First-principles data

Compound & Symmetry & Case & Functional & Remark & Average ε$_∞$ & Polarization-averaged long-wavelength refractive index \\
\hline
Mg2CdZn2Se5 & R3m & +1.5% biaxial strain in the (0001) plane & PBEsol & doubtful & 6.416 & 2.533 \\
Ag2GaBSSe3 & P1 & +2% biaxial strain in the (001) plane & PBEsol & doubtful & 9.174 & 3.029 \\
CsRb$_5$OTe$_2$ & No. 8 & - & PBEsol & - & 4.292 & 2.072 \\
Ga$_3$BP$_4$ & No. 160 & +2% [0001] uniaxial strain & r2SCAN & doubtful & 9.657 & 3.108 \\